Computed values

With harmonic transition-state theory on r²SCAN+rVV10//rev-vdW-DF2, we obtain for the reaction Al(CH3CH(CH2)CH3)(EtCp)* → Al(EtCp)* + CH3CH(CH2)CH3* on Al/Ir-terminated IrAl(110) (remark: the same calculation in rev-vdW-DF2 missed its lab check on barriers; a much lower path may exist) a log10 kf(200 °C) in s⁻¹ of -4.8, a log10 kf(300 °C) in s⁻¹ of -1.5, a log10 kf(400 °C) in s⁻¹ of 0.8 and a log10 of the site-normalized backward rate constant in s⁻¹ at unit coverages, 300 °C of 0.0.